Simulation summary

With DFT-r2SCAN, we obtain for Hf diffusing along the (10-12)[1-210] STGB of hcp Ru (remark: this method missed its lab check) an energy of Hf in the substitutional position above its ground-state configuration there of 0.00 eV and an excess energy of the Hf_Ru–V_Ru defect complex over the most favorable Hf state there of 1.24 eV.